Q: What does RPBE on r²SCAN geometries give for the recoil ejection of SiF from the surface of pristine Si(100) in the p(2×2) buckled-dimer reconstruction after an uptake of 6.8 F atoms nm⁻² (recoil group: whole SiF, direction: outward normal, Si-Si bonds to surface: 3, depth of group's Si below highest atom: 1.51 Å, cell: 1.18 nm², temperature: 0 K) (remark: the same calculation in r2SCAN missed its lab check on differences between elements' cohesive energies)?
A: The single-point removal energy of neutral SiF with no geometry optimization is 5.46 eV.